DFT results

A substitutional Ir impurity at the Si site (Ir_Si) in cobalt monosilicide in P2_13, cubic was studied in RPBE (remark: it's magnetic in only some functionals), where its Ir defect site moment along the supercell's total magnetic moment equals 0.00 μB.